Within r2SCAN+D3(BJ)-ATM, Ag2S3 in No. 43 is found to have a cell volume per atom of 22.6 Å³ per atom.

Within DFT-PBEsol, Ga3In2P2Sb3 in No. 8 is found to have a cell volume per atom of 27.0 Å³ per atom.